DFT results

Crystal	Symmetry	Method	Result
potassium gadolinium oxide KGdO2	R-3m	DFT-PBE	volume 17 Å³/atom
lanthanum tin carbide La5Sn3C	P63/mcm	DFT-r2SCAN	largest atomic moment 0.08 μB; magnetisation 0.04 T; size of the spin polarisation at Fermi level 50 %; lead of parallel spins over the best other order 7 meV per magnetic atom